| Formula | Symmetry | System | Method | Remark | Result |
|---|---|---|---|---|---|
| Mg₂Cd₂S₃Se | Cm | - | PBEsol+D3(BJ) | doubtful | harmonic mean of the directional hole effective masses 0.520 m_e |
| Mg3Y3Cu2Ga | P-62m | Zn substituting for Mg, 1 in 9 | r²SCAN | - | density of states within about 0.4 eV of the Fermi energy 0.613 states/eV per atom |
| Ca₂MnSnSe₄ | P2/m | Sn_{Se}⁰ defect (next to 3 Ca, 1 Mn and 2 Sn), 32-atom supercell | DD-RSH-CAM | doubtful: the run may have ended in a false, metastable or unconverged electronic or spin state | computed maximum gap around the Fermi energy 0.789 eV; net spin magnetisation per cell 18 Bohr magnetons |
| V₂PdCu | P4/mmm | Va_{V}⁰ defect, 32-atom supercell | r²SCAN+rVV10 | - | density of states within about 0.4 eV of the Fermi energy 0.936 states/eV per atom |
| LaCo2SiP | I4mm | (100) surface, 7.9 Å film | PBEsol | - | surface energy γ 1.53 J/m^2 |
| Nb2Co2In | P4/mbm | (100) surface, 10.5 Å film | LDA | - | density of states within about 0.2 eV of the Fermi energy 0.939 states/eV per atom |
| MgHg3ZnTe5 | Cm | I substituting for Te (site 3 of 5), 1 in 15 | r²SCAN | - | lattice parameter along the a axis 8.012 Å; unit-cell edge length b 4.625 Å; c-axis lattice parameter 18.95 Å; avg. dopant–NN distance (4 neighbors) 3.151 Å; relative change in mean atomic volume 3.000 % |
| InBi | P4/nmm | As_{Bi} defect, 1 out of 16 | r²SCAN | doubtful: it relaxed to a cell whose proportions differ from the given one's by over 8% | density of states within about 0.4 eV of the Fermi energy 0.295 states/eV per atom |
| Bi₄Sb₂Se₃Te₆ | P3m1 | Vac_{Bi}⁰ defect (site 2 of 4), 45-atom supercell | DD-RSH-CAM | - | computed maximum gap around the Fermi energy 0.358 eV; computed HOMO-LUMO gap 0.000 eV |
| HfZr₃S₈ | Cm | - | PET-OMAD-S+D3(BJ) (machine-learned potential) | - | polycrystalline shear modulus in the Voigt-Reuss-Hill approximation 27.45 GPa; VRH Young's modulus 68.88 GPa; highest Γ-point phonon frequency of the simulation cell 353.2 cm⁻¹; formation energy referenced to the P63mc phases of ZrS₂ and HfS₂ 0.347 meV per atom; νH 0.255 |
| Sn₆SiO₈ | I4̄m2 | - | r²SCAN+rVV10 | - | computed maximum gap around the Fermi energy 1.745 eV; computed HOMO-LUMO gap 1.745 eV |
| CoI₃ | R3̄ | - | r²SCAN+rVV10 | - | formation energy -0.49 eV/atom |
| K2CoV2O7 | P-421m | - | vdW-DF2 | - | largest local magnetic moment (spin contribution) 2.534 Bohr magnetons |
| CoNi2Cu4 | Immm | - | PBEsol | - | net spin moment 0.30 Bohr magnetons per atom |
| Cd₅SSe₄ (100) surface | I4̄ | 9.5 Å thin film | vdW-DF2 | doubtful: it includes the strain energy of another functional's geometry | surface energy γ 0.65 J/m^2 |
| Ca₂MgS₃ (001) surface | Immm | 11.6 Å thin film | PBEsol | - | surface energy γ 0.95 J/m^2 |